[MACE-MPA-0 (machine-learned potential)] ZrOS (space group F-43m): formation energy = -1.85 eV per atom
[revTPSS] Pb3ZnSSe3 (space group R3m): calculated smallest direct gap = 1.559 eV
[rVV10] Ge2Sc2Te5 (space group P-3m1): electron effective mass = 0.52 electron masses
[GGA-PBE] Si2TeO3 (space group C2): mean distance from the O site to its 2 nearest neighbours = 1.641 Å
[GGA-PBE] InCr2FeO4Br4, sheet (remark: not the ground state): mean distance to the nearest neighbour = 2.203 Å, height between the outermost atoms = 5.600 Å, lattice constant a = 3.903 Å, lattice constant b = 6.898 Å, mean distance from the Br site to its 2 nearest neighbours = 2.557 Å
[GGA-PBE] LaBiAl2O6 (space group P-3m1): volume = 13.5 Å³ per atom
[GGA-PBEsol] PtPdNi2Ge4 (space group Pm), +1.2% equibiaxial strain in (001): volume = 14.7 Å³ per atom
[GGA-PBE] ordered Zr0.5Hf0.5Si (space group Pmmm): volume = 18.0 Å³ per atom
[PET-OMAD-S (machine-learned potential)] Sn4PbGeS6 (space group C2/m): bulk modulus = 57 GPa
[SevenNet-0 (machine-learned potential)] TaWMo2N2 (space group P21/m), -3% [100] uniaxial strain: volume = 12.3 Å³ per atom
[DFT-LDA] BaCa2Bi2 (space group P-3m1): formation energy = -0.97 eV per atom
[DFT-LDA] ordered In0.5Ga0.5Se (space group R3m), -2.4% equibiaxial strain in (0001): calculated band gap = 0.62 eV